Simulation summary

GW (G₀W₀@PBEsol) run on SrCaO₄ (#97) finished: calculated band gap = 5.1 eV
HSEsol run on Sn₄SSeTe₆ (#6) finished: calculated band gap = 0.0 eV